PBEsol on r2SCAN+rVV10 geometries predicts that a free-standing (10-10) film of 6 cation layers cut from wurtzite (P63mc) ZnO (2×1 cell, bare, doped with 1 Ca for Zn per 34 Å² cell, dopants in the outermost cation layer) (remark: not checked against measurements) has a solution energy (taking up rock-salt CaO and giving off wurtzite ZnO) of 0.087 eV per Ca and a doping-induced change in the vacuum level difference (dopant-side surface minus opposite surface) of -1.96 eV.
PBEsol on r2SCAN+rVV10 geometries predicts that an isolated slab with 6 metal-atom layers built from bulk P42/nmc Hf0.5Zr0.5O2 in the (101) orientation (indexed on a 3.6 × 3.6 × 5.2 Å cell, Hf and Zr in alternate planes, bare, doped with 1 Ca for Hf and 1 O vacancy per 45 Å² cell, dopants in the middle layers) (remark: not checked against measurements; the doped film is only metastable; includes a rearrangement of a face) has a solution energy per Ca, taking up rock-salt CaO and giving off monoclinic HfO2 of -0.103 eV per Ca and a magnitude of the dopant-induced change in the vacuum potential step across the slab of 0.28 eV.
one-shot HSE06 on r2SCAN+rVV10 orbitals and geometries predicts that a free-standing (-111) slab of monoclinic (P21/c) ZrO2 with 6 cation layers (bare, doped with 1 Ca for Zr and 1 O vacancy per 44 Å² cell, dopants in the middle layers) (remark: not checked against measurements) has a solution energy per Ca, taking up rock-salt CaO and giving off monoclinic ZrO2 of 1.336 eV per Ca.